First-principles data

## platinum(II) sulfide (PtS) [P4_2/m]
r²SCAN with the gap of HSE06, with independent particles results
film's extinction coefficient k at 193 nm: 1.88
film's refractive index n at 193 nm: 2.22

## Ca7Bi3O2 [Cmmm]
r²SCAN+rVV10, with independent particles results
film's extinction coefficient k at 365 nm: 1.76
film's refractive index n at 365 nm: 3.01

## Ru2GeSi [P21], temperature: 600, bands: hse06, doping: 19
Boltzmann transport in two models of scattering (r²SCAN's bands fitted to HSE06's, with spin-orbit coupling) results
two-signed Seebeck coefficient at 600 K: 0.0 μV/K

## Ca2FeOsO6 [Cmc2_1]
r²SCAN+U results
formation energy: -2.30 eV/atom

## Pd5BH4 [C2/m]
linear response in r²SCAN results
electron-phonon coupling λ: 0.49

## Cs4Te3S3 [P2_1/m], (411) facet
r²SCAN+rVV10 results
surface energy: 0.28 J/m2

## GeO2 [Pa-3], (111) surface
r²SCAN results
ionization potential: 8.04 eV

## open-framework silicon (Si24)
r²SCAN results
formation energy: 0.05 eV/atom

## HgZnSi2As4 [I-4], gap: own, wavelength: 1064, thickness: 500
r²SCAN with independent particles and HSEsol's gap, at 1064 nm results
refractive index at 1064 nm, if that lies below the direct gap: 3.61
birefringence at 1064 nm, if that lies below the direct gap: 0.012

## Mg11NiO12 [P4/mmm], temperature: 300, grain: 20
r²SCAN+U results
remark: without scattering by spins
lattice thermal conductivity in its best direction at 300 K by the Boltzmann equation in r2SCAN+U: 32.50 W/(m K)
mean lattice thermal conductivity with one isotope of each element at 300 K by the Boltzmann equation in r2SCAN+U: 34.35 W/(m K)
lattice thermal conductivity along a at 300 K by the Boltzmann equation in r2SCAN+U: 32.50 W/(m K)
lattice thermal conductivity along b at 300 K by the Boltzmann equation in r2SCAN+U: 32.50 W/(m K)
lattice thermal conductivity along c at 300 K by the Boltzmann equation in r2SCAN+U: 29.71 W/(m K)

## BaCaNb2O6 [Pmn2_1]
r²SCAN, from the optical spectrum results
plasma energy of the free electrons: 4.33 eV

## LaOS [Cmce], (310) facet
r²SCAN results
surface energy: 0.81 J/m2

## spinel zinc ferrite [Fd-3m]
r²SCAN+U results
magnetic moment: 0.00 μB/atom

## LiIn2AsS2 [I-4m2], (116) facet
r²SCAN results
surface energy: 0.52 J/m2

## Cs2MnAl(CN)6 [Fm-3m], (110) facet, no spin
r²SCAN+rVV10 results
surface energy: 1.05 J/m2

## mitrofanovite Pt3Te4 [R-3m]
r²SCAN+rVV10 results
density: 10.97 g/cm³
energy above competing phases: -6 meV/atom
cohesive energy: 4.46 eV/atom
states at Fermi level: 0.29 per eV per atom

## AgBiTi2O6 [R3]
Meep, on r²SCAN with the gap of HSE06 results
efficiency of a flat lens's zone at 633 nm: 55 %

## Cd9Ga4Te11 [Pmm2]
r²SCAN+rVV10 with independent particles and HSE06's gap, at long wavelengths results
long-wave birefringence by independent particles: 0.170
long-wave refractive index by independent particles: 2.99

## rubidium niobate (RbNbO3) [R3m]
r²SCAN results
remark: without LO-TO splitting
highest zone-center phonon: 608 cm-1

## CuMg5O6 [P4/mmm]
r²SCAN+U results
remark: the magnetic order is undecided
largest atomic moment: 0.69 μB
magnetisation: 0.10 T
size of the spin polarisation at Fermi level: 100 %

## spinel MgRh2O4 [Fd-3m], wavelength: 193
HSE06 with independent particles results
absorption coefficient at 193 nm on HSE06's bands: 22.38 per μm
electronic permittivity by independent particles on HSE06's bands: 4.98
Abbe number on HSE06's bands: 17.1

## Rb2AsTe2 [C2/m]
r²SCAN results
magnetic moment: 0.00 μB/atom

## Hf3ZrO [P3m1]
PBEsol results
calculated band gap: 0.00 eV

## W3MoB4Se11S [P-3m1]
r²SCAN+rVV10 results
volume: 18.9 Å³/atom

## BeTe [F-43m]
r²SCAN results
electronic permittivity by r2SCAN: 6.88
observed: electronic permittivity 7 (zinc blende, 298 K, infrared reflection)

## Li4Ti4O7N [Pmm2]
r²SCAN results
formation energy: -2.70 eV/atom

## Ga4Al5 [R-3m]
r²SCAN results
formation energy: 0.05 eV/atom

## YBiTe3 [R-3m], temperature: 300
Boltzmann equation in r²SCAN+rVV10 results
mean lattice thermal conductivity at 300 K by the Boltzmann equation in r2SCAN: 1.94 W/(m K)
mean width of the phonons, as a share of their frequency, at 300 K by the Boltzmann equation in r2SCAN: 1.76 %
share of the lattice thermal conductivity that is tunnelling between modes at 300 K by the Boltzmann equation in r2SCAN: 6.20 %

## Sc2CdZn [Fm-3m], (111) surface
r²SCAN results
work function: 3.37 eV

## BaSrAg2O4 [P4/mmm], (103) surface
r²SCAN results
surface energy: 0.86 J/m2

## La4O4(O2)3 [C2/m]
r²SCAN+rVV10 results
lowest optical vibration: 55 cm⁻¹

## MoP2S2 [P3m1]
HSE06+D3 results
volume: 17.6 Å³/atom